compound; case; functional; remark; Ead (negative values indicate attraction to the surface) [eV]
ZnEt2 adsorbed on bare 4H-SiC(11-20); coverage 0.93 per nm², intact; rev-vdW-DF2//r2SCAN+rVV10; "the same calculation in r2SCAN+rVV10 missed its lab check; at best metastable, as a reacted form is lower in r2SCAN+rVV10"; -2.56